First-principles data

Task: estimate the r²SCAN result for a neutral vacancy on the Ga sublattice in AgGaO$_{2}$ (silver gallate) (No. 115).
Answer: total magnetic moment difference (cell with one vacancy minus perfect cell) 3 μB

Task: estimate the r²SCAN result for the (11-21) surface of HfSn2 (P6222) (remark: on (11−21), with the saddle 0.11 eV below the gas).
Answer: activation barrier E$_{a}$ for dissociative adsorption of H$_{2}$(g) calculated with the r2SCAN functional 0 eV